According to optB88-vdW//rev-vdW-DF2, the reaction SiF2N(CH3)2* → SiFN(CH3)2* + F* on Si-terminated PtSi(011) (axes b < a < c) (remark: not checked against measurements) has a reaction energy (each species adsorbed separately) of -0.05 eV. At the HSE06 on r2SCAN geometries level, P_Ga at the As core of the 90° Shockley partial dislocation in GaAs (#216) (Burgers vector 1/6⟨112⟩, line along ⟨110⟩, glide plane (111), core structure: glide set, with the double-period reconstruction, one defect per 16.0 Å of line) (remark: the same calculation in r2SCAN missed its lab check in Si; the core shifts or is rebuilt, so it depends on the defects' spacing) shows a binding energy to the dislocation (positive if they attract, charge 0) of 1.34 eV. According to r2SCAN on r2SCAN+rVV10 geometries, Si substituting for Al at the 180° domain wall on (21-30) in wurtzite AlN (IDB* with kinks every 2½ cells, wall stepping by motion of these kinks, +2% biaxial strain perpendicular to the polar axis, charge state +1, one defect per 82 Å² of wall area) (remark: not checked against measurements) has a barrier for the same area of wall without the defect of 0.843 eV. According to scalar-relativistic r2SCAN, the titanium–osmium neutral-atom pair in isolation (unrestricted formalism, lowest electronic state obtained) has an expectation value of S² (0.3 Å apart) of 6.02, an expectation value of S² (0.35 Å apart) of 6.01, an expectation value of S² (0.4 Å apart) of 2.01, an expectation value of S² (0.45 Å apart) of 2.02, an expectation value of S² (0.5 Å apart) of 2.01 and an expectation value of S² (0.6 Å apart) of 2.01. At the B3LYP-D4/C-PCM level, the second intermediate in the aqueous cleavage of the Ga-O bond of [Ga(OH)3-OSi(OH)3]⁻ (a cluster model of a silicate of Ga) by HF2⁻ (3 further explicit waters, etchant at 1 mol/L, a path on which the metal first binds the new group; at this point: with the bond whole and a new group other than water on the metal) (remark: continuum solvation is poor at so high a charge) shows a Ga-O distance (bond to the leaving group) of 1.904 Å. According to ωB97M-V/SMD//B3LYP-D4, the H2SO4-assisted Si(NHSiH3)3-NH2 + H2O reaction (aqueous Si–N cleavage, silicon nitride cluster model) (associative reaction path, 1 M etchant as a preformed complex, 3 added explicit waters) (remark: this method missed its lab check; ωB97M-V's Si-N barriers are far below those from measured etch rates) has a Gibbs energy barrier at 25 °C (largest rise from the reactants or any minimum reached first) of 34.7 kJ/mol and a log10 of the Eyring rate per bond in s⁻¹ (25 °C, 1 mol/L of preassociated etchant) of 6.7. At the CCSD(T)//ωB97X-D3(BJ) level, gaseous ZnCl(OiPr) (name: chloro(isopropoxo)zinc) (remark: not checked against measurements; the ion is at best metastable) shows an adiabatic ionization energy of 9.55 eV. According to RPBE on r2SCAN geometries, F substituting for Si at the (001) stacking fault in TiSi2 (#70) (1/4[110] shift, indexed in the cell with c > a > b) (remark: not checked against measurements; a lower structure may be missing) has a segregation energy (on the site nearest the fault plane, negative if bound) of -0.238 eV. At the LDA level, tetragonal (P42/nmc) Hf0.5Zr0.5O2 co-doped with Gd on 12.5% and Ge on 6.25% of the cation sites, with compensating vacancies on 3.12% of the O sites (zero external stress, random alloy modelled by one Hf13Zr13Gd4Ge2O62 SQS) (remark: the same calculation in r2SCAN+rVV10 missed its lab check) shows a mean static permittivity (at fixed strain) of 32.1, a lowest principal static permittivity (at fixed strain) of 28.6, a middle principal static permittivity (at fixed strain) of 31.9 and a highest principal static permittivity (at fixed strain) of 35.8. According to rev-vdW-DF2, an antiparallel bilayer of WSe2 in AbA CbC stacking (sites lettered from the bottom, anions in capitals) (remark: not checked against measurements) has an interlayer shear mode of rigid layers of 10.0 cm-1 and an interlayer breathing mode of rigid layers of 23.2 cm-1. At the transition-state theory on optB88-vdW//r2SCAN+rVV10 level, the reaction O-H* + MoO2Cl2 → O-MoO2Cl* + HCl at a full inhibitor layer of acetic acid (bound by AcOH + OH* → C2H3O2* + H2O; 3.4 per nm²) on OH-terminated a-WO3 (4.1 OH/nm²) as a model for tungsten native oxide (A = 1.46 nm², P = 10 Pa) (remark: not checked against measurements; an unconfirmed saddle; one patch of a glass that a learned potential made; with estimated vibrations) shows a Arrhenius activation energy of the reaction from the adsorbed state (400 °C) of 1.49 eV, a log10 of the rate constant of the reaction from the adsorbed state in s⁻¹ (400 °C) of 2.1, a log10 of the reverse rate constant in s⁻¹ (400 °C) of 8.0 and a log10 of the reaction probability per collision (400 °C) of -9.0. At the rev-vdW-DF2 level, substitutional Ti at a site 4.6 Å below the W(100) surface (remark: this method missed its lab check on pure metals) shows a substitution energy (Ti taken from solid Ti, W returned to solid W) of -0.47 eV. According to HSE06 on r2SCAN geometries, an O atom (bonded to 3 Ga; 2.16 Å from the defect) at interstitial H (charge +1; as a hydroxyl; nearest metals In at 2.7 Å, In at 2.7 Å, In at 2.9 Å, Ga at 2.9 Å and In at 3.0 Å) in a-In-Ga-O (cation ratio In:Ga = 1:1) (remark: such values missed their lab check; a learned potential made the glass) has a quadrupole coupling C_Q of ¹⁷O of 4.32 MHz. At the HSE06 level, Rh2CaP2 (#139) (after r2SCAN structural relaxation) shows a ballistic conductance per area (across the (001) plane) of 0.382 ×10¹⁵ S/m², a ballistic conductance per area (across the (100) plane) of 0.282 ×10¹⁵ S/m², a ballistic conductance per area (across the (110) plane) of 0.289 ×10¹⁵ S/m², a ballistic conductance per area (across the (101) plane) of 0.297 ×10¹⁵ S/m² and a ballistic conductance per area (across the (111) plane) of 0.296 ×10¹⁵ S/m². At the r²SCAN level, an interstitial H atom in hexagonal La2O3 shows a Bader charge of the H atom (defect charge +1) of 0.52 e and a Bader charge of the H atom (defect charge -1) of -0.61 e. At the HSE06 (relaxed in HSE06) + transition-state theory with r2SCAN prefactors level, a V_O+2H complex in a-InGaZnO (In:Ga:Zn = 3:1:1) (site-averaged) (remark: a learned potential made the glass; not checked against measurements) shows a log10 of the lowest-barrier hop's rate per second (charge 0, from two H on metals to one H on metal and a hydroxyl, at 100 °C) of -3.2, a log10 of the lowest-barrier hop's rate per second (charge 0, from two H on metals to one H on metal and a hydroxyl, at 250 °C) of 1.5 and a log10 of the lowest-barrier hop's rate per second (charge 0, from two H on metals to one H on metal and a hydroxyl, at 400 °C) of 4.2. According to r²SCAN, a periodically ordered alloy containing 1 Be_Si per 16 Si lattice sites in Si (#227) (neutral Si15Be supercell, space group F-43m, (111)[11-2] shear, all other stress components relaxed) has a true shear stress (at 42% shear strain) of 8.39 GPa. At the PBEsol ΔSCF on r2SCAN+rVV10 geometries level, an F atom (in F5W; bonded to W; accepting 2 H bonds from N; one of 4 alike) of the adsorbed product of the step N-H* + WF6 → N-WF5* + HF on AlN(10-10) surface with every topmost Al capped by one NH2 and every topmost N by one H (coverage 1.08 × 10¹⁴ cm⁻²) (remark: its lab check passed, but had no case like this; the product may have lower forms) shows a core-level F 1s binding energy (from the vacuum level of the adsorbate-free surface, calibrated to one measured line) of 688.68 eV. At the rev-vdW-DF2 level, the reaction Ni(EtCp)* + H* → Ni* + EtCpH* on Ni/Si-terminated NiSi(111) (EtCpH: 1-ethylcyclopentadiene) (remark: the saddle is only one stage's, and another may be higher; DFT didn't follow the whole path) shows a Ni-C distance in the transition state (breaking bond) of 2.78 Å, a C-H distance in the transition state (forming bond) of 1.11 Å, a magnitude of the transition state's imaginary frequency (rigid slab) of 137 cm-1, a net Bader charge on the adsorbate in the transition state of -0.37 e and a zero-point correction to the forward barrier of 0.06 eV. According to r2SCAN+rVV10, the band of the rock of NH2 bonded to Si (the lower in wavenumber of 2 such; one mode per cell) at the reacting site after the step N-MoF5* + NH3 → N-MoF4(NH2)* + HF (earlier: MoF6 binds at N-H and loses F as HF; one surface proton had also moved) on (0001) surface of β-Si3N4 bearing 6.0 NH2 and 6.0 NH per square nanometer (in-plane cell area of 1.5 nm²) (remark: such values missed their lab check in r2SCAN+rVV10; the product may have lower forms; less sure, as it couples to atoms that were held) has a harmonic wavenumber of 788 cm-1. At the r2SCAN+rVV10 level, layered hexagonal (held flat) AlN with Zn on 25% of the cation sites and W on 8.33% of the cation sites (stress-free, one quasi-random Al32Zn12W4N48 cell) (remark: not checked against measurements; a structure wasn't relaxed in its final electronic state; an electronic state is unsure; a structure has almost no gap, so the k-mesh may be too coarse) shows an energy relative to the wurtzite phase of 208.0 meV per formula unit. At the HSE06 on r2SCAN geometries level, an O atom (bonded to 2 Ga and 1 Zn; 3.08 Å from the defect) at an O vacancy holding two H (charge +2; as one H on metal and a hydroxyl; the missing O was bonded to 1 Ga and 3 Zn; nearest metals Ga at 1.8 Å, Zn at 2.1 Å, Zn at 2.3 Å, Zn at 2.8 Å and Zn at 3.3 Å) in amorphous In-Ga-Zn oxide (In:Ga:Zn = 1:3:6) (remark: such values missed their lab check; a learned potential made the glass; the structure isn't a minimum in HSE06) shows a quadrupole coupling C_Q of ¹⁷O of 5.53 MHz. According to r2SCAN+rVV10, Fe on Mo's site in free-standing monolayer 2H-MoS2 (remark: such values missed their lab check) has a transition level above valence band (0/-1) of 1.36 eV, a transition level below conduction band (0/-1) of 0.41 eV, a transition level relative to the vacuum level (0/-1) of -4.80 eV, a transition level above valence band (-1/-2) of 2.23 eV, a transition level below conduction band (-1/-2) of -0.46 eV and a transition level relative to the vacuum level (-1/-2) of -3.93 eV. At the r²SCAN level, polar o-phase HfO2 (Pca2_1) doped with Ca on 3.12% of cation sites, with 1.56% of the O sites vacant for charge compensation and a further 1.56% vacant uncompensated (σ = 0, Hf31CaO62 SQS (one configuration), homogeneous P reversal through Pbcm, O anions traversing the metal planes) (remark: the same calculation in r2SCAN+rVV10 missed its lab check; real films switch at far lower fields) shows an intrinsic coercive field from the path's steepest slope (forward) of 19.1 MV/cm and an intrinsic coercive field from the path's steepest slope (backward) of 19.3 MV/cm.